Within r²SCAN, CdTe (F-43m) with I on 6.25% of the Te sites (9.0×10²⁰ cm⁻³) (periodic array of neutral dopants, at the undoped r2SCAN+rVV10 lattice, site symmetry -43m) (remark: not checked against measurements) is found to have a ⟨dNN⟩ around I of 3.038 angstrom, an I displacement from the substitutional site of 0.00 angstrom and an avg. NN bond length of the replaced host atom (undoped) of 2.822 angstrom.